[transition-state theory on r2SCAN+rVV10] amorphous HfO2 with 6.7 OH per nm², reaction C6H15Si* + H2O → C6H16OSi + H* at a full inhibitor layer of butyl(dimethylamino)dimethylsilane (bound by SiMe2(nBu)(NMe2) + H* → SiC6H15* + C2H7N; 2.5 per nm²), 1.19 nm² cell, gas at 10 Pa (remark: this method missed its lab check on layers' densities and losses; one patch of a glass that a learned potential made; the saddle may be that of another motion; with estimated vibrations): log10 of the prefactor of the reaction from the adsorbed state in s⁻¹ (250 °C) = 13.1, log10 of the rate constant of the reaction from the adsorbed state in s⁻¹ (250 °C) = 1.3
[r2SCAN+rVV10] OCH₃-covered SiO₂(101) in the α-cristobalite phase with an areal density of 4.9 OCH₃/nm², MoOCl4 adsorbed, 1.63 nm² periodic slab model (remark: not checked against measurements): molecular adsorption energy (negative if bound) = -0.73 eV
[transition-state theory on rev-vdW-DF2//r2SCAN+rVV10] clean TiN(100), reaction MoCl5 → MoCl5* (between the inhibitors) at a full inhibitor layer of 1,2-ethanedithiol (bound by ethanedithiol → C2H5S2* + ½ H2; 3.4 per nm²), A = 1.78 nm², P = 10 Pa (remark: not checked against measurements; from a constrained structure, not a true saddle; its electronic state is in doubt; other bonds change too; the adsorbed precursor is ionized, so this holds only at about one per cell; the inhibitors move aside, over an unknown barrier; the product can fall back, so it assumes a further step that takes 1 s; the reference layer relaxed to a lower form; the top may be a constrained point on the way into the layer; with estimated vibrations): log10 of the net rate per site in s⁻¹, ignoring competing reactions (250 °C) = 4.1, log10 of the net rate per site in s⁻¹, ignoring competing reactions (400 °C) = 0.9, log10 of the net rate per site in s⁻¹, ignoring competing reactions (550 °C) = -2.0
[r2SCAN+rVV10] W(110), with half a layer of O in threefold hollows (2×1), reaction C3H9Si* → CH3* + C2H6Si* at a full inhibitor layer of (dimethylamino)trimethylsilane (bound by SiMe3(NMe2) → SiC3H9* + C2H6N*; 1.2 per nm²), 1.70 nm² cell (remark: this method missed its lab check on layers' densities and losses; the products may lie far above their lowest places): reaction energy (to the adsorbed products) = 0.58 eV